Computed values

| Compound | Symmetry | Theory | Result |
|---|---|---|---|
| Cs2KAmCl6 | Fm-3m | r2SCAN+rVV10 shifted to the HSE06 gap | RI (long-wavelength limit) 1.59; ε_inf 2.52; n(589 nm) 1.60; Abbe's number 46; direct absorption edge (α = 1 μm⁻¹) 3.20 eV; theoretical energy difference ΔE (absorption onset minus band gap) 0.10 eV |
| AlGaBaO4 | C2 | r2SCAN shifted to the HSE06 gap | RI (long-wavelength limit) 1.70; ε_inf 2.91; n(589 nm) 1.73; optical anisotropy Δn in the long-wavelength limit 0.029; birefringence value (Δn) at λ = 589 nm 0.030; Abbe's number 49 |
| IrAg2Cl2F4 | P-1 | r2SCAN shifted to the HSE06 gap | RI (long-wavelength limit) 1.92; ε_inf 3.67; n(589 nm) 1.94; optical anisotropy Δn in the long-wavelength limit 0.057; birefringence value (Δn) at λ = 589 nm 0.216; direct absorption edge (α = 1 μm⁻¹) 1.81 eV |
| YInSnCl6 | P312 | r2SCAN+rVV10 shifted to the HSE06 gap | RI (long-wavelength limit) 1.95; ε_inf 3.78; n(589 nm) 2.02; optical anisotropy Δn in the long-wavelength limit 0.052; birefringence value (Δn) at λ = 589 nm 0.057; Abbe's number 17 |